DFT results

Formula; Space group; System; Theory; Result
Mn₃Hf₂Ge; R3̄m; neutral vacant manganese site, 24-atom host supercell; PBEsol+DMFT; "largest lasting moment of a d shell in the paramagnet 0.945 μB; largest instantaneous moment of a d shell 2.209 μB"
Pt₄Rh(1 1 0) slab; I4/m; film thickness 4.4 Å; DFT-r2SCAN; density of states within about 0.2 eV of the Fermi level 2.009 states/eV per atom